Sc₂₀Si₁₂C [P2/m, no. 10]; r2SCAN meta-GGA; Bader partial charge averaged over Sc sites 1.44 e; Bader partial charge averaged over Si sites -2.17 e; Bader partial charge averaged over C sites -2.35 e
AuSbSe [Pc, no. 7]; r2SCAN+rVV10; Bader partial charge averaged over Au sites -0.28 e; Bader partial charge averaged over Sb sites 0.69 e; Bader partial charge averaged over Se sites -0.41 e
UNiCsTe₃ [Cmcm, no. 63]; r2SCAN+rVV10; Bader partial charge averaged over Cs sites 0.77 e; Bader partial charge averaged over Ni sites 0.13 e; Bader partial charge averaged over U sites 1.70 e; Bader partial charge averaged over Te sites -0.87 e
Ir₃Ni₂Y [P6/mmm, no. 191]; r2SCAN meta-GGA; Bader partial charge averaged over Y sites 1.88 e; Bader partial charge averaged over Ni sites 0.02 e; Bader partial charge averaged over Ir sites -0.64 e
PdLa₂Te [Cmcm, no. 63]; r2SCAN+rVV10; Bader partial charge averaged over La sites 1.43 e; Bader partial charge averaged over Pd sites -1.47 e; Bader partial charge averaged over Te sites -1.39 e
GaIrCoSc [F-43m, no. 216]; r2SCAN meta-GGA; Bader partial charge averaged over Sc sites 1.54 e; Bader partial charge averaged over Co sites -0.24 e; Bader partial charge averaged over Ir sites -1.63 e; Bader partial charge averaged over Ga sites 0.33 e
SnGaRh₂Ca [P4/nmm, no. 129]; r2SCAN meta-GGA; Bader partial charge averaged over Ca sites 1.45 e; Bader partial charge averaged over Rh sites -0.98 e; Bader partial charge averaged over Ga sites 0.30 e; Bader partial charge averaged over Sn sites 0.21 e
CsTmSeO₃Cl₂ [P2₁/c, no. 14]; r2SCAN meta-GGA; Bader partial charge averaged over Cs sites 0.89 e; Bader partial charge averaged over Tm sites 2.25 e; Bader partial charge averaged over Se sites 2.10 e; Bader partial charge averaged over Cl sites -0.79 e; Bader partial charge averaged over O sites -1.21 e
Mg5NiPt6 [Immm]; r2SCAN meta-GGA; Bader partial charge averaged over Mg sites 1.62 e; Bader partial charge averaged over Ni sites 0.28 e; Bader partial charge averaged over Pt sites -1.40 e
RhK₂Te₃O₁₂ [R-3m, no. 166]; r2SCAN meta-GGA; Bader partial charge averaged over K sites 0.92 e; Bader partial charge averaged over Rh sites 1.76 e; Bader partial charge averaged over Te sites 3.46 e; Bader partial charge averaged over O sites -1.16 e
C₄H₁₆ClI₅N₈S₄ [P2₁/c, no. 14]; r2SCAN+rVV10; Bader partial charge averaged over C sites 1.24 e; Bader partial charge averaged over H sites 0.49 e; Bader partial charge averaged over N sites -1.32 e; Bader partial charge averaged over S sites 0.18 e; Bader partial charge averaged over I sites -0.44 e; Bader partial charge averaged over Cl sites -0.73 e
CuAcRaTe₃ [Cmcm, no. 63]; r2SCAN+rVV10; Bader partial charge averaged over Ra sites 1.46 e; Bader partial charge averaged over Cu sites 0.16 e; Bader partial charge averaged over Ac sites 1.89 e; Bader partial charge averaged over Te sites -1.17 e
PrP₃O₉·3H₂O [P-6, no. 174]; r2SCAN meta-GGA; Bader partial charge averaged over Pr sites 2.46 e; Bader partial charge averaged over H sites 0.62 e; Bader partial charge averaged over P sites 3.88 e; Bader partial charge averaged over O sites -1.49 e
Ga₄PdRu₂ [I4/mmm, no. 139]; r2SCAN meta-GGA; Bader partial charge averaged over Ru sites -0.67 e; Bader partial charge averaged over Pd sites -0.63 e; Bader partial charge averaged over Ga sites 0.49 e
Ir₂Y₆Ge [Immm, no. 71]; r2SCAN meta-GGA; Bader partial charge averaged over Y sites 1.23 e; Bader partial charge averaged over Ir sites -2.58 e; Bader partial charge averaged over Ge sites -2.22 e
Au₂CuPd [P4/mmm, no. 123]; r2SCAN meta-GGA; Bader partial charge averaged over Pd sites -0.03 e; Bader partial charge averaged over Cu sites 0.41 e; Bader partial charge averaged over Au sites -0.19 e
IrBiCa₂O₆ [P2₁/c, no. 14]; r2SCAN meta-GGA; Bader partial charge averaged over Ca sites 1.60 e; Bader partial charge averaged over Bi sites 1.95 e; Bader partial charge averaged over Ir sites 1.98 e; Bader partial charge averaged over O sites -1.19 e
LaAgCsBr₅ [C2/c, no. 15]; r2SCAN+rVV10; Bader partial charge averaged over Cs sites 0.86 e; Bader partial charge averaged over Ag sites 0.51 e; Bader partial charge averaged over La sites 2.02 e; Bader partial charge averaged over Br sites -0.68 e
C₁₂H₁₆Cl₃N₈Rh [P-1, no. 2]; r2SCAN+rVV10; Bader partial charge averaged over Rh sites 1.23 e; Bader partial charge averaged over C sites 0.29 e; Bader partial charge averaged over N sites -0.80 e; Bader partial charge averaged over H sites 0.23 e; Bader partial charge averaged over Cl sites -0.63 e
Rh₂Ba₈O [C2/m, no. 12]; r2SCAN+rVV10; Bader partial charge averaged over Ba sites 0.64 e; Bader partial charge averaged over Rh sites -1.83 e; Bader partial charge averaged over O sites -1.48 e
Ag₂CaSrCl₆ [R3, no. 146]; r2SCAN+rVV10; Bader partial charge averaged over Ag sites 0.61 e; Bader partial charge averaged over Sr sites 1.64 e; Bader partial charge averaged over Ca sites 1.61 e; Bader partial charge averaged over Cl sites -0.74 e
Hf2ZrCoCu2Al3 [Amm2]; r2SCAN meta-GGA; Bader partial charge averaged over Hf sites 1.47 e; Bader partial charge averaged over Zr sites 1.47 e; Bader partial charge averaged over Co sites -3.29 e; Bader partial charge averaged over Cu sites -2.28 e; Bader partial charge averaged over Al sites 1.15 e
CoAl2Cl8 [C2/c]; r2SCAN+U+rVV10; Bader partial charge averaged over Co sites 1.28 e; Bader partial charge averaged over Al sites 2.46 e; Bader partial charge averaged over Cl sites -0.77 e
CaFe2NpO6 [P1]; r2SCAN+U; Bader partial charge averaged over Ca sites 1.61 e; Bader partial charge averaged over Fe sites 1.49 e; Bader partial charge averaged over Np sites 2.78 e; Bader partial charge averaged over O sites -1.23 e
HfZnMgO₄ [Imma, no. 74]; r2SCAN meta-GGA; Bader partial charge averaged over Mg sites 1.75 e; Bader partial charge averaged over Zn sites 1.34 e; Bader partial charge averaged over Hf sites 2.66 e; Bader partial charge averaged over O sites -1.44 e
UK₂AsS₅ [Cmc2₁, no. 36]; r2SCAN+rVV10; Bader partial charge averaged over K sites 0.83 e; Bader partial charge averaged over U sites 2.14 e; Bader partial charge averaged over As sites 0.89 e; Bader partial charge averaged over S sites -0.94 e
PdAgSrF₆ [P-31c, no. 163]; r2SCAN meta-GGA; Bader partial charge averaged over Ag sites 0.97 e; Bader partial charge averaged over Sr sites 1.75 e; Bader partial charge averaged over Pd sites 1.48 e; Bader partial charge averaged over F sites -0.70 e
Sr₄Se₃S [P2/c, no. 13]; r2SCAN+rVV10; Bader partial charge averaged over Sr sites 1.51 e; Bader partial charge averaged over Se sites -1.50 e; Bader partial charge averaged over S sites -1.54 e
RuRhBaO₆ [P312, no. 149]; r2SCAN meta-GGA; Bader partial charge averaged over Ba sites 1.71 e; Bader partial charge averaged over Rh sites 1.75 e; Bader partial charge averaged over Ru sites 2.18 e; Bader partial charge averaged over O sites -0.94 e
ZnIr₂ [C2/m, no. 12]; r2SCAN meta-GGA; Bader partial charge averaged over Ir sites -0.29 e; Bader partial charge averaged over Zn sites 0.59 e
CsPO₂N₂H₄ [P4₃2₁2, no. 96]; r2SCAN meta-GGA; Bader partial charge averaged over Cs sites 0.90 e; Bader partial charge averaged over P sites 3.74 e; Bader partial charge averaged over O sites -1.58 e; Bader partial charge averaged over N sites -1.60 e; Bader partial charge averaged over H sites 0.43 e
C9H18ClN [P21]; r2SCAN+rVV10; Bader partial charge averaged over C sites 0.08 e; Bader partial charge averaged over H sites 0.06 e; Bader partial charge averaged over N sites -1.08 e; Bader partial charge averaged over Cl sites -0.79 e